Simulation summary

crystal	symmetry	system	theory	remark	result
GeO	P63mc, No. 186	-	r2SCAN+rVV10	-	density 4.667 g/cm³; mean distance to the nearest neighbour 1.920 Å; lattice constant a 3.651 Å; lattice constant c 10.93 Å; mean distance from the Ge site to its 4 nearest neighbours 2.111 Å
NiCo5	P4/mmm, No. 123	-	r²SCAN	-	lowest optical phonon at the zone centre (negative if imaginary) 118.5 cm⁻¹
ordered Pd5Mg0.5Zn0.5	C2/m, No. 12	-	HISS	-	density of states within about 0.4 eV of the Fermi level 0.695 states/eV per atom
ordered W0.5Mo0.5Al	Pm, No. 6	lattice parameters set to WMoNi2 values	r²SCAN	-	calculated band gap 0.00 eV
Al7Ag	P4/mmm, No. 123	-	HSEsol	doubtful	density of states within about 0.2 eV of the Fermi level 0.307 states/eV per atom
PtV2Ti2	I4/mmm, No. 139	-	HSE06	-	calculated band gap 0.00 eV
CdHg2ZnS4	R3m	-	GGA-PBEsol	-	lowest optical phonon at the zone centre (negative if imaginary) 22.22 cm⁻¹
Al2RhNb	P4/mmm, No. 123	-	MS0	-	energy of formation -0.79 eV per atom
Al3Cu3Ir2NiHf3	Imm2, No. 44	-	LDA	-	density of states within about 0.4 eV of the Fermi level 0.509 states/eV per atom
Hg3BeS4	I-42m, No. 121	+0.5% equibiaxial strain in (001)	HSE06	-	lattice constant a 5.679 Å; lattice constant c 11.12 Å; density 6.847 g/cm³; mean distance to the nearest neighbour 2.292 Å; shortest distance from Hg to its first shell of neighbours 2.552 Å; longest distance from Hg to its first shell of neighbours 2.582 Å
ZnCaGe	P63/mmc, No. 194	-	vdW-DF3-opt1	-	density of states within about 0.2 eV of the Fermi level 0.213 states/eV per atom
MgRaPH	P3m1, No. 156	-	GGA-PBEsol	-	elastic constant C13 25.96 GPa; elastic constant C33 44.13 GPa; elastic constant C44 34.43 GPa; Poisson's ratio (Hill average) 0.241; longitudinal speed of sound in a polycrystal 3.846 km/s; transverse speed of sound in a polycrystal 2.248 km/s
ordered In0.25Ga0.5Al0.25As	I-42m, No. 121	-	LDA	-	calculated smallest direct gap 0.523 eV
ScCuS2	I-42d, No. 122	-	GGA-PBEsol	without LO-TO splitting	top optical phonon 366 cm⁻¹
GaYH6	R-3m, No. 166	-	r²SCAN	-	energy of formation -0.05 eV per atom
Hf2S	P63/mmc, No. 194	biaxially strained by +2.4% in the (10-10) plane, cell otherwise fixed	HSE12s+SOC	doubtful	density of states within about 0.2 eV of the Fermi level 0.420 states/eV per atom
BaHgPH	P4/nmm	-	PET-MAD-S 1.6 (machine-learned potential)	-	elastic constant C44 25.24 GPa; Poisson's ratio (Hill average) 0.275; longitudinal speed of sound in a polycrystal 2.992 km/s; transverse speed of sound in a polycrystal 1.666 km/s; elastic Debye temperature 196.8 K
Hf6N2O	P-31m, No. 162	-	r2SCAN+rVV10	-	density of states within about 0.2 eV of the Fermi level 0.629 states/eV per atom
ordered Ge0.25Si0.75C	P-4m2, No. 115	-3% [001] uniaxial strain	GGA-PBEsol	-	energy relative to the unstrained cell 8.755 meV/atom; uniaxial stress, positive in tension -8.464 GPa
CdLiPTe4	I-4, No. 82	-1.6% [110] uniaxial strain	MGGAC	-	calculated band gap 1.38 eV
ZnAgRhY	F-43m, No. 216	-	HSE06	-	lowest optical phonon at the zone centre (negative if imaginary) 77.17 cm⁻¹
Ge5C	P21	+3% uniaxial strain along [010]	WC	-	density of states within about 0.4 eV of the Fermi level 0.237 states/eV per atom
VMoC2	R3m	on the lattice of TiMoC2	mBEEF	-	density of states within about 0.2 eV of the Fermi level 0.528 states/eV per atom; mean Fermi velocity 3.501 10⁵ m/s
RhNi2Zn3	P4/mmm	-	TM	-	volume 12.1 Å³ per atom